At the MN15 level, hafnium on the vanadium site in VAl2B2O7 (space group R32) (1 in 4) (remark: doubtful: the run may have ended in a false, metastable or unconverged electronic or spin state) shows a calculated energy separation between the highest filled and lowest empty states of 0.000 eV.
At the optB88-vdW level, a neutral vacancy on the gallium sublattice (site 1 of 6) in InGa3TeSe3 (space group P1) (32-atom cell) shows a calculated energy separation between the highest filled and lowest empty states of 0.000 eV.
According to DFT-HSE06, cesium on the barium site (12-fold site) in Ba3SrNb2O9 (space group P-3m1) (1 in 9) (remark: doubtful: the k-mesh, or the interpolation on it, may be too coarse) has a calculated energy separation between the highest filled and lowest empty states of 0.025 eV.
According to evGW0@r2SCAN, S substituting for F in Ag2H2OFI (space group P21) (1 in 4) has a calculated energy separation between the highest filled and lowest empty states of 1.450 eV.
According to GFN1-xTB (tight binding), gallium on the silicon site (site 4 of 6) in Si8CGe7 (space group Pmm2) (1 in 16) has a calculated energy separation between the highest filled and lowest empty states of 0.000 eV.
According to DFT-PBEsol, ZrPdSi (space group Pnma) has a calculated energy separation between the highest filled and lowest empty states of 0.000 eV.
At the DD-r2SCANH level, arsenic on the sulfur site (next to 2 Ac, 3 Na and 1 Y) in Na2AcYS4 (space group P2/m) (1 in 16) shows a calculated energy separation between the highest filled and lowest empty states of 1.559 eV and a net magnetic moment of the simulation cell (spin only) of 1 μB.
According to DFT-r2SCAN, a neutral vacancy on the arsenic sublattice in In4AsSb3 (space group Pm) (32-atom cell) has a calculated energy separation between the highest filled and lowest empty states of 0.000 eV.
According to DFT (LDA), Cu6Zn3Sn3S8Se4 (space group Cm) has a calculated energy separation between the highest filled and lowest empty states of 0.025 eV.
According to AM05, chlorine on the selenium site (site 4 of 4) in Mg3Pb4S3Se4 (space group Cm) (1 in 12) has a calculated energy separation between the highest filled and lowest empty states of 0.000 eV.
According to DFT-r2SCAN, tin on the gallium site (site 5 of 6) in InGa6As6Sb (space group Cm) (1 in 18) has a calculated energy separation between the highest filled and lowest empty states of 0.000 eV.
According to r2SCAN+D3(BJ), Cd4Zn4S5Te3 (space group P3m1) has a calculated energy separation between the highest filled and lowest empty states of 0.188 eV.
At the DFT-PBEsol level, a neutral Ag vacancy (2-fold site) in Ag3SbF12 (space group P-1) (32-atom cell) shows a calculated energy separation between the highest filled and lowest empty states of 0.020 eV.
At the LDA+SOC level, ScAgTe2 (space group P-3m1) shows a calculated energy separation between the highest filled and lowest empty states of 0.000 eV.
At the DFT-r2SCAN level, germanium on the copper site in delafossite YCuO2 (space group R-3m) (1 in 7) shows a calculated energy separation between the highest filled and lowest empty states of 0.321 eV.
At the DFT-r2SCAN level, a neutral C vacancy in NaBa4CuC2O10 (space group I-42m) (36-atom cell) shows a calculated energy separation between the highest filled and lowest empty states of 1.072 eV.
According to DFT-PBEsol, gallium on the silicon site in Cu2FeSiSe4 (space group Fmm2) (1 in 4) has a calculated energy separation between the highest filled and lowest empty states of 0.000 eV.
At the DFT-HSE06 level, a neutral vacancy on the titanium sublattice in ZrTiSi2Se2 (space group P4mm) (48-atom cell) shows a calculated energy separation between the highest filled and lowest empty states of 0.000 eV.
According to rVV10, Y2GeCl2 (space group R-3m) has a calculated energy separation between the highest filled and lowest empty states of 0.069 eV.
According to DFT-PBEsol, a neutral native sulfur interstitial in Pb3SnSSe3 (space group Pmm2) (32-atom cell) has a calculated energy separation between the highest filled and lowest empty states of 0.000 eV.
According to DFT-PBEsol, Ni substituting for Ge in hexagonal-diamond Ge (space group P63/mmc) (1 in 48) has a calculated energy separation between the highest filled and lowest empty states of 0.000 eV.
According to r2SCAN0, FeZrBr6 (space group C2/m) has a calculated energy separation between the highest filled and lowest empty states of 4.313 eV and a maximum local spin moment of 3.743 μB.
According to DFT-PBEsol, germanium on the indium site (site 2 of 2) in In4GaB2As7 (space group Imm2) (1 in 8) has a calculated energy separation between the highest filled and lowest empty states of 0.000 eV.
According to PBE0-1/3, cadmium on the silver site in NaAgC2N2 (space group R-3m) (1 in 4) has a calculated energy separation between the highest filled and lowest empty states of 0.000 eV.
At the DFT-HSE06 level, antimony on the sulfur site (site 1 of 3) in enargite-type copper(I) tetrathiophosphate (1 in 16) shows a calculated energy separation between the highest filled and lowest empty states of 0.615 eV, a net magnetic moment of the simulation cell (spin only) of 1 μB and a maximum local spin moment of 0.214 μB.
According to r2SCAN+rVV10, a neutral vacancy on the tellurium sublattice (site 2 of 2) in Y8CGe3Te4 (space group R-3m) (32-atom cell) (remark: doubtful: the moment doesn't fit the electron count, so bands are partly filled on this k-mesh) has a calculated energy separation between the highest filled and lowest empty states of 0.000 eV.
At the DFT-r2SCAN level, a neutral F interstitial in Hg2STe (space group I-42d) (32-atom cell) shows a calculated energy separation between the highest filled and lowest empty states of 0.000 eV.
According to DFT-HSE06, germanium on the arsenic site in CuCo2As2O8 (space group P-1) (1 in 8) has a calculated energy separation between the highest filled and lowest empty states of 1.105 eV, a net magnetic moment of the simulation cell (spin only) of 29 μB and a maximum local spin moment of 3.081 μB.
According to rVV10, a neutral vacancy on the selenium sublattice (site 1 of 5) in Ga8TeSe5S2 (space group P3m1) (48-atom cell) has a calculated energy separation between the highest filled and lowest empty states of 0.160 eV.
At the DFT-HSE06 level, iron on the tin site in CdSnPSb (space group I212121) (1 in 8) (remark: doubtful: the moment doesn't fit the electron count, so bands are partly filled on this k-mesh) shows a calculated energy separation between the highest filled and lowest empty states of 0.000 eV, a net magnetic moment of the simulation cell (spin only) of 4.25 μB and a maximum local spin moment of 3.631 μB.
At the DFT-PBEsol level, iron on the zinc site in pyrite-type zinc dioxide (6.25% Fe) shows a calculated energy separation between the highest filled and lowest empty states of 0.000 eV.
At the DD-r2SCANH level, a neutral V vacancy in BaV2O6 (space group C2/m) (27-atom cell) shows a calculated energy separation between the highest filled and lowest empty states of 1.980 eV, a net magnetic moment of the simulation cell (spin only) of 1 μB and a maximum local spin moment of 0.686 μB.